Simulation summary

Formula, Case, Theory, Remark, Phononic thermal conductivity at room temperature with 1 × 10²¹ defects per cubic centimetre [W/m·K]
4H-carborundum, "Pt(C) defect, polytype 4H, cubic (k) C site, charge state +2, direction-averaged, carrier scattering of phonons omitted", r2SCAN + T-matrix and Boltzmann transport, "this method missed its lab check on dopants that give free carriers; the defect's scattering is probably a little low; rough, as it's largely extrapolated to long waves", 28.8